Calculated properties

Q: What does r²SCAN+rVV10 give for an ordinary Si-O bond in the near-interface region of a-SiO2 on a-InGaZnO4, model 2 (2.1 Å into the amorphous SiO2 from interface 1, total charge 0, reaction: Si-O + NH3 → Si-NH2 + H-O) (remark: one path at one site in one model; may include a change elsewhere in the stack; not checked against measurements)?
A: The energy of the reaction-path starting point relative to the neutral site and NH3 at infinite separation is -0.37 eV, the relative energy of the transition state (zero: separated neutral site and NH3 gas molecule) is 1.55 eV and the final-state energy on the reaction path, measured from the unreacted neutral site and isolated NH3 is 0.27 eV.

Task: estimate the r²SCAN with semicore states result for an In atom (bonded to 5 O at 2.10 to 2.17 Å) in amorphous In-Ga-Zn oxide (In:Ga:Zn = 5:1:3) (defect-free, quenched sample 4) (remark: such values missed their lab check, which had only other elements; a learned potential made the glass).
Answer: C_Q(¹¹⁵In) 262 MHz

Task: estimate the r²SCAN+rVV10 result for an MFM capacitor at V = 0 (film: Pca21 HfO2 (001), both electrodes: WN (0001) with N termination) (8 cation planes thick, NiAs-type WN strained to fit the film, abrupt single-domain model, polarization counted from cubic fluorite) (remark: not checked against measurements; the electrode is strained by up to 6.7%; an electrode reconstructed).
Answer: P⊥(mid-film)/P⊥(bulk) 155 %

Task: estimate the r²SCAN+rVV10 result for AlMe3 adsorbed on amorphous SiO2 with 4.1 OH per nm² (coverage 0.69 per nm², intact) (remark: one small patch, and a learned potential made the glass; the surface is metastable, as it has a lower form; at best metastable, as a reacted form is lower in r2SCAN+rVV10).
Answer: deformation energy of the substrate 0.16 eV, ΔE_def of the adsorbate 0.25 eV, adsorbate-surface interaction energy E_int at the adsorbed geometry -1.56 eV and non-local dispersion part of the adsorption energy -0.23 eV

Task: estimate the r²SCAN result for interstitial hydrogen (H_i) in diamond-cubic Ge (at the measured lattice, charge +1, D3d symmetry).
Answer: H–Ge separation averaged over 2 neighbours of the defect's hydrogen atom (64-site supercell, single-k-point sampling) 1.647 Å and total spin magnetic moment 0 Bohr magnetons

Q: What does harmonic transition-state theory on optB88-vdW//rev-vdW-DF2 give for the reaction Ir(acac)* → Ir* + acac* on Ir(111) (acac: acetylacetonate) (remark: the same calculation in rev-vdW-DF2 missed its lab check on barriers)?
A: The log10(kf/s⁻¹) at 200 °C is 1.5, the log10(kf/s⁻¹) at 300 °C is 3.7, the log10(kf/s⁻¹) at 400 °C is 5.2 and the log10 of the reverse rate constant in s⁻¹ at 300 °C, per site at unit coverages is 8.6.

Task: estimate the r²SCAN result for interstitial calcium (Ca_i) in monoclinic HfO2 (P21/c) (in the lowest form on its migration path) (remark: a rival form or path lies close; not checked against measurements).
Answer: P_min (q = +2, EF at VBM), lowest principal value of the elastic dipole tensor Pij (P > 0 for expansion) 9.2 eV, P2 (principal elastic dipole components ordered P1 ≤ P2 ≤ P3, positive = expansive), q = +2, EF = E_VBM 21.7 eV and maximum principal elastic dipole, charge +2, EF − E_VBM = 0 (positive for expansion) 24.5 eV

Q: What does r²SCAN on HSE06 geometries give for the oxygen-silicon pair (O_i–Si_Ga) in InGaZnO4 (P2/m) (Ga and Zn ordered in rows, charge 0, spin 1/2, about C1 symmetry, nucleus: O with 1 Si at 1.70 Å and 1 Zn at 1.93 Å, part of the defect and with the most spin) (remark: this charge is never the stable one)?
A: The nuclear quadrupole coupling constant of ¹⁷O is -7.32 MHz and the integrated spin magnetization in the atom's Voronoi volume is 0.496 electrons.

Task: estimate the LAK on r²SCAN geometries result for a Zn atom (bonded to 5 O; 3.95 Å from the defect) at an O vacancy (charge +2; the missing O was bonded to 4 In; nearest metals In at 2.4 Å, In at 2.6 Å, In at 2.6 Å, In at 2.7 Å and Ga at 3.8 Å) in amorphous In-Ga-Zn oxide (In:Ga:Zn = 3:2:1) (remark: such values missed their lab check; a learned potential made the glass).
Answer: ⁶⁷Zn quadrupole coupling C_Q (eQV_zz/h) 19.3 MHz

Task: estimate the HISS result for interstitial fluorine (F_i) in monoclinic ZrO2 (net spin 2 μB at charge +1 and 1 μB at charge 0, in a metastable form at charge +1) (remark: the same atoms are lower as another defect; such values missed their lab check).
Answer: energy released on relaxing charge state +1 from the equilibrium geometry of charge state 0 to its own 1.04 eV, Huang–Rhys factor in charge state +1, starting from the geometry of charge state 0 25, 1D effective phonon energy ħΩ, charge +1, +1/0 CCD 35 meV, energy released on relaxing charge state 0 from the equilibrium geometry of charge state +1 to its own 1.42 eV, Huang–Rhys factor in charge state 0, starting from the geometry of charge state +1 33 and 1D effective phonon energy ħΩ, charge 0, +1/0 CCD 38 meV

Task: estimate the transition-state theory on optB88-vdW//r²SCAN+rVV10 result for the reaction MoO2Cl2 → MoOCl2* + O* at a full inhibitor layer of ethanol (bound by EtOH → C2H5O* + H*; 5.1 per nm²) on clean C54-TiSi2(001) (1.57 nm² cell, gas at 10 Pa) (remark: not checked against measurements; from a constrained structure, not a true saddle; the inhibitors move aside, over an unknown barrier; the slab has a lower form; the top may be a constrained point on the way into the layer; with estimated vibrations).
Answer: lg(k/s⁻¹) for the reaction starting from the adsorbed state, 400 °C 8.7

Q: What does rev-vdW-DF2 give for the elementary step SiBr(CH3)3* + * → SiBr(CH3)2* + CH3* on Mo(110) (remark: this method missed its lab check; the path may rise further; only an estimate, as no saddle converged; further bonds break past the saddle; the top lies below the separated reactants or products)?
A: The activation barrier relative to the adsorbed reactant is 0.32 eV and the transition-state energy relative to the gas-phase reactant is -0.51 eV.

Task: estimate the r²SCAN+rVV10 result for O2 on clean CoSi2(111) with a Si-Co-Si trilayer termination (coverage 0.91 per nm², intact) (remark: at best metastable, as a reacted form is lower in r2SCAN+rVV10; a bond of the surface opens).
Answer: deformation energy of the substrate 1.09 eV, ΔE_def of the adsorbate 1.79 eV, adsorbate-surface interaction energy E_int at the adsorbed geometry -5.08 eV, non-local dispersion part of the adsorption energy -0.08 eV, ZPE change on adsorption 0.06 eV and highest harmonic vibrational frequency of the adsorbate 789 cm-1

Task: estimate the ωB97M-V/SMD//B3LYP-D4 result for the transition state in the aqueous cleavage of the Ga-N bond of Ga(OH)2(H2O)-NHGa(OH)2(H2O) (a cluster model of GaN) by water (3 further explicit waters, in pure water, hydrolysis; at this point: Ga-N breaks).
Answer: Ga–N(leaving group) Wiberg bond index 0.13, intrinsic atomic orbital partial charge on the central gallium atom 1.35 e and charge of the departing N atom in the intrinsic atomic orbital basis -0.99 e

Q: What does B3LYP-D4/C-PCM give for the aqueous cleavage of the Si-O bond of SiH(OSiH3)2-OSiH3 (a cluster model of hydrogen silsesquioxane) by water (3 further explicit waters, in pure water, associative path) (remark: this method missed its lab check)?
A: The Gibbs free energy rise ΔG (25 °C, between the two barrier-defining points of ωB97M-V) is 94.4 kJ mol⁻¹.

Task: estimate the rev-vdW-DF2//r²SCAN+rVV10 result for the reaction Hf* + 4 F* + 4 Sn(acac)2(g) → Hf vacancy + Hf(acac)4(g) + 4 SnF(acac)(g) at a top Hf atom (originally bonded to 6 F) on HfF4(100) facet (1.52 nm² cell) (remark: r2SCAN+rVV10 missed its lab check on which materials etch).
Answer: total reaction energy per atom removed 1.99 eV